{"compound": "Cd2I6Mn", "space_group": "P-31m", "method": "r2SCAN+rVV10", "largest atomic moment [μB]": 4.56, "magnetisation [T]": 0.00, "lead of parallel spins over the best other order [meV per magnetic atom]": -1.7}
{"compound": "Fe3Ni6O16Si3", "space_group": "R3m", "method": "DFT (r2SCAN)", "formation energy [eV per atom]": -1.86}
{"compound": "CuK2O2", "space_group": "Immm", "method": "DFT (r2SCAN)", "density [g/cm³]": 3.78, "cohesive energy [eV/atom]": 3.40}
{"compound": "vacancy-ordered double perovskite rubidium hexabromopalladate(IV)", "space_group": "Fm-3m", "method": "optB86b-vdW", "energy to give off solid Br [eV per Br atom]": 0.46}